Computed values

We ran DFT-r2SCAN on otavite (cadmium(II) carbonate) (R-3c) and found that its hole conductivity effective mass (directional harmonic mean) is 1.686 m_0.
When ScTi6Nb (P-6m2) (+3% shear strain between [1-100] and [0001]) is calculated with DFT-PBEsol, the mean NN distance is 2.842 Å, the min. Sc–1NN distance is 2.885 Å and the maximum distance from Sc to its first-shell neighbors is 2.960 Å.
When sodium plumbite (P2_12_12_1) is calculated with PBE+D3(BJ) (remark: doubtful: it includes the strain energy of another functional's geometry), the ΔHf is -1.3 eV/atom.
When CuAl (R-3m) is calculated with DFT-PBEsol, the product of resistivity and electron mean free path in the ab plane is 6.650 10⁻¹⁶ Ω m² and the product of resistivity and electron mean free path along the c direction is 10.34 10⁻¹⁶ Ω m².
We ran HSE06@PBE on gallium mononitride (Fmm2) and found that its computed smallest valence-to-conduction band gap at the same k-point is 2.871 eV. Measurements on GaN (hexagonal, P63mc) find a band gap of 3.44 eV (298 K).
When cubic lanthanum aluminium oxide (-1.5% uniaxial strain along [111]) is calculated with DFT (LDA), the strain energy is 3.098 meV atom⁻¹ and the uniaxial stress (tension positive) is -6.272 GPa.
We ran MACE-MPA-0 (machine-learned potential) on BaPO3 (P2_1/c) and found that its K0 is 37 GPa.
When a two-dimensional structure of NiClI (-1.2% biaxial strain in its plane) is calculated with LDA+U (remark: doubtful), the electron affinity is 4.4 eV.
We ran PET-OMAD-S+D3(BJ) (machine-learned potential) on SeS2 (C2) (P1 order with 67% unlike pairs) (remark: doubtful: it relaxed to a cell whose proportions differ from the given one's by over 8%) and found that its volume per atom is 21 Å³ per atom.
When Ta2W2S5Se3 (P3m1) is calculated with r²SCAN+rVV10, the DOS near EF (about ±0.4 eV) is 0.328 states/eV per atom.
We ran PBE0 on AlScN2 (P4/mmm) and found that its computed smallest valence-to-conduction band gap at the same k-point is 2.594 eV.
When Fe3TlTe3 (P63/m) is calculated with DFT (LDA), the ΔHf is -0.1 eV/atom.
When Cd2SeTe (R3m) (+2% biaxial strain in the (0001) plane, other dimensions held) is calculated with PBE+D3(BJ) (remark: without LO-TO splitting), the highest optical phonon frequency at Γ is 168 cm-1.
When AlAuAsBr (R3m) is calculated with SevenNet-0 (machine-learned potential), the lowest ω_opt(Γ) (< 0 if imaginary) is -42.64 cm-1.
When zirconium(III) nitride (P6_3/mmc) (-3% biaxial strain in the (0001) plane) is calculated with WC (remark: without LO-TO splitting), the highest optical phonon frequency at Γ is 652 cm-1.
When ZrW2TiSi4 (Pm) is calculated with WC (remark: doubtful: it includes the strain energy of another functional's geometry), the ΔHf is -0.4 eV/atom.
We ran DFT-PBE on CdSe (Fm-3m) and found that its calculated density is 6.711 g/cc, its mean NN distance is 2.871 Å, its lattice parameter along the a axis is 5.743 Å and its average Cd-site bond length (6 nearest neighbors) is 2.871 Å. Experimentally, CdSe (P63mc) has a density of 5.74 g/cm³ (300 K).
When a two-dimensional structure of Ni2CdCl6 is calculated with DFT-HSE06, the net magnetization is 0.4 Bohr magnetons per atom.
When NiCoFe (I4mm) is calculated with EAM (force field), the elastic constant C44 is 109.1 GPa, the Voigt-Reuss-Hill Poisson ratio ν_VRH is 0.337, the polycrystalline longitudinal sound velocity is 5.188 km s⁻¹, the polycrystalline shear wave velocity is 2.570 km s⁻¹ and the elastic-constant Debye temperature TD is 383.8 K. In the lab, NiCoFe (Fm-3m) shows a Poisson's ratio of 0.35 (polycrystal).
We ran r²SCAN+D3(BJ) on GaB5N3P3 (Amm2) and found that its volume per atom is 13 Å³ per atom.
We ran MACE-MPA-0 (machine-learned potential) on Mo5HfN6 (P-31m) and found that its K0 is 374 GPa.
When Al3AsSb2 (I-4m2) is calculated with PBE+D3, the elastic constant C13 is 41.95 GPa, the elastic constant C33 is 87.18 GPa, the elastic constant C44 is 42.22 GPa, the Voigt-Reuss-Hill Poisson ratio ν_VRH is 0.257, the Vickers hardness (empirical model) is 5.017 GPa and the polycrystalline longitudinal sound velocity is 5.025 km s⁻¹.
We ran mBJ on lead zirconate titanate 50/50 (P4/mmm) and found that its hole conductivity effective mass (directional harmonic mean) is 0.541 m_0.
We ran DFT-PBEsol on CuAgMg (Imma) (+1% uniaxial strain along [010]) and found that its computed band-gap energy is 0.0 eV.